DFT results

Calculations on ordered Sc$_{0.75}$Al$_{0.25}$N (space group Cmmm) (biaxial ε$_{∥}$ = -0.8%, (001) plane) with RPBE yield a calculated min. direct gap of 0.307 eV.

With DFT-PBE, we obtain for Co6 Ge3 Si3 Ti1 (space group P3m1) (biaxial ε$_{∥}$ = -2%, (0001) plane) a DOS near E$_{F}$ (about ±0.4 eV) of 0.740 states/eV per atom, a near-E$_{F}$ spin polarization of -1.26 %, a largest local magnetic moment (spin contribution) of 0.326 μB, an E$_{strained}$ − E$_{unstrained}$ of 11.05 meV/atom and an average in-plane stress (tensile positive) of -7.608 GPa.

With DFT-PBEsol, we obtain for Hf2TiMoO8 (space group Cm) an average distance from the Mo site to its first coordination shell of 1.808 Å.

Calculations on ordered Ta$_{0.5}$Nb$_{0.5}$N (space group Pmmn) with PET-MAD-S 1.6 (machine-learned potential) yield an average volume per atom of 10.7 Å³ per atom.

With rSCAN, we obtain for Co2Ni6Si3Ge (space group P3m1) an average volume per atom of 10.8 Å³ per atom.

Calculations on CdZnSeTe (space group P3m1) with DFT-PBE (remark: doubtful: it includes the strain energy of another functional's geometry) yield a formation energy from the elements of -0.47 eV atom⁻¹.

Calculations on Ce2 Lu1 O6 Sc1 (space group P3m1) with DFT-PBE yield a calculated band gap of 0.00 eV.

Calculations on a sheet of S1 Se1 Zr1 (at the lattice parameters of SnSSe) with DFT-PBE yield an electron band mass of 0.48 m₀.

With DFT (LDA), we obtain for C2 Ge2 Si3 Sn1 (space group Pm) (sheared by +2.4% between the [001] and [010] axes) (remark: doubtful: the k-mesh, or the interpolation on it, may be too coarse) a DOS near E$_{F}$ (about ±0.2 eV) of 0.229 states/eV per atom.

Calculations on H1 Se1 Y1 (space group P-6m2) (uniaxially strained by +2.4% along [11-20], zero transverse strain) with DFT (LDA) yield an E$_{strained}$ − E$_{unstrained}$ of 5.049 meV/atom and a uniaxial stress σ (positive in tension) of 4.309 GPa.

With MACE-MPA-0 (machine-learned potential), we obtain for AlGa2As3 (space group P3m1) a bulk modulus B$_{0}$ of 71 GPa.

With rev-vdW-DF2, we obtain for Ge1 Mg3 O4 (space group Cm) (biaxial ε$_{∥}$ = -3%, (010) plane) an a-axis lattice constant of 4.155 Å, a cell length b of 4.290 Å, a unit-cell edge length c of 9.504 Å, a density of 4.187 g/cm^3, a mean nearest-neighbor separation of 1.995 Å and a minimum distance from Ge to its nearest neighbors of 1.904 Å.